First-principles data

## HfO$_2$ in space group Pca2₁ (No. 29), in-plane cell vectors of the polar phase's (101) plane scaled by -1% biaxial strain, own orientation of lowest energy
r2SCAN+rVV10 results
mean Bader charge on Hf atoms: 2.73 e
mean Bader charge on O atoms: -1.36 e